DFT results

Ni2La2I (#10) was studied in DFT-r2SCAN, where its formation energy equals -0.7 eV per atom.
Within DFT-r2SCAN, Sn2AuNi2Mn2 (#115) is found to have a volume of 17 Å³ per atom.